Computed values

CoNbO8Sr4 [Cmmm] by HSE06 → theoretical least direct gap 3.64 eV, theoretical band gap with spin-orbit coupling 3.62 eV
Ca2Se6Tl2U [C2/m] by HSE06 → theoretical least direct gap 2.01 eV, theoretical band gap with spin-orbit coupling 1.65 eV, theoretical least direct gap with spin-orbit coupling 1.69 eV